Formula, Space group, Case, Method, Remark, Result
a-Al2O3 with a surface OH coverage of 7.2 per nm², -, "reaction W(CO)6 → W(CO)5* + CO, 1.11 nm² surface unit cell, gas-phase pressure of 10 Pa", transition-state theory on ωB97M-V//r2SCAN+rVV10, r2SCAN+rVV10 missed its lab check on sticking probabilities; includes a surface proton's move; one patch of a glass that a learned potential made; other bonds change too; the slab has a lower form, Arrhenius activation energy of the reaction from the adsorbed state (250 °C) 1.42 eV; log10 of the rate constant of the reaction from the adsorbed state in s⁻¹ (250 °C) -0.8
unmodified HfO2(001) in the monoclinic phase, -, "ordered monolayer of the carboxylic acid C9H18O2 (R-COOH → RCOO* + H*, R = octyl, H* on a surface anion), surface density 3.79 molecules per nm², 1 in each cell", optB88-vdW on rev-vdW-DF2 geometries, this kind of calculation missed its lab check; such changes were mostly too negative; includes a rearrangement of the surface, "change in work function on coating (the step in the vacuum level, with no band bending) -1.94 eV"
wurtzite Al0.67Sc0.33N with Zn on 18.8% of the cation sites and compensating vacancies on 6.25% of the N sites, -, "zero stress, single Al23Sc16Zn9N45 SQS, homogeneous polarization switching via the nonpolar h-BN-like phase", r2SCAN+rVV10, this method missed its lab check; real films switch at far lower fields, intrinsic coercive field from the path's steepest slope (forward) 12.4 MV/cm; intrinsic coercive field from the path's steepest slope (backward) 8.2 MV/cm
"a single Pt adatom on bare Ge(100), with buckled dimers (p(2×2))", -, including any reaction with the surface, rev-vdW-DF2, "the same calculation in r2SCAN+rVV10 missed its lab check; an atom lies within the surface; it reacts with the surface, and a lower structure may well be missing; the program warned about an electronic state", binding energy against the free atom (positive if bound) 5.12 eV
HI(ads) on Al3Ti(110) with Al termination, -, -, RPBE//rev-vdW-DF2, "the same calculation in rev-vdW-DF2 missed its lab check; some starts fell apart, so it may be short-lived", adsorption energy (negative if bound) 0.02 eV
ordered In0.75Al0.25As, P-43m, "copper atom occupying an aluminum lattice site (CuAl), atomically ordered alloy", DD-RSH-CAM, this method missed its lab check, highest stable charge 0.00 e
Si, -, "silver interstitial defect (Ag_i), N_defect = 1e20 cm^-3, charge state +1, free-carrier scattering omitted", r2SCAN + T-matrix and Boltzmann transport, this method missed its lab check on dopants that give free carriers, lattice thermal conductivity at 300 K (free paths limited by boundaries to 20 nm) 13.2 W/(m K); lattice thermal conductivity at 300 K (free paths limited by boundaries to 100 nm) 25.1 W/(m K); lattice thermal conductivity at 300 K (free paths limited by boundaries to 1000 nm) 37.0 W/(m K)
NH* + O* → OH* + N* on an Al-terminated RuAl(100) slab, -, -, harmonic transition-state theory on optB88-vdW//rev-vdW-DF2, the same calculation in rev-vdW-DF2 missed its lab check on barriers; a lower minimum lies just before the saddle, "log10 of the forward rate constant in s⁻¹ (200 °C, per site at unit coverages) 5.8; log10 of the forward rate constant in s⁻¹ (300 °C, per site at unit coverages) 7.0; log10 of the forward rate constant in s⁻¹ (400 °C, per site at unit coverages) 7.8"
a-In–Ga–Zn–O with cation ratio In:Ga:Zn = 2:1:2, -, "O atom (bonded to 1 Ga and 3 Zn; 3.31 Å from the defect) at an O vacancy holding one H (charge +1; as H on metal; the missing O was bonded to 2 In and 2 Zn; nearest metals Zn at 1.8 Å, Zn at 1.9 Å, In at 2.2 Å, In at 2.6 Å and Ga at 3.4 Å)", HSE06 on r2SCAN geometries, such values missed their lab check; a learned potential made the glass, quadrupole coupling C_Q of ¹⁷O -1.92 MHz
wurtzite AlN co-doped with Zn (8.33% of cation sites) and Zr (8.33% of cation sites), -, "(0001) layer biaxially strained by +1%, one quasi-random Al40Zn4Zr4N48 structure, one polar domain", DFT (r2SCAN), not checked against measurements, "piezoelectric constant e33 1.91 C/m²; piezoelectric constant e31 -0.57 C/m²; piezoelectric constant e15 -0.24 C/m²; piezoelectric constant e31,f of a clamped film -1.28 C/m²"
AlN, -, "nitrogen antisite on the aluminum site (NAl), total magnetization (μB): 0 for q = 0, 1 for q = -1, metastable minimum for q = 0", hybrid DFT (HSE06), -, mass-weighted displacement ΔQ between the charge states (0/-1) 2.08 amu^½ Å; largest displacement of an atom between the charge states (0/-1) 0.33 Å
Mo adatom at a close-packed step on Mo(110) with Co at alternate step-edge sites, -, -, transition-state theory on r2SCAN+rVV10 with PBEsol's prefactor, this method missed its lab check on barriers; the added element's arrangement is assumed, rate per path of hopping on the terrace (25 °C) 6.1 s⁻¹; rate per path of hopping on the terrace (100 °C) 1300 s⁻¹; rate per path of hopping on the terrace (250 °C) 560000 s⁻¹; rate per path of hopping on the terrace (400 °C) 1.6e+07 s⁻¹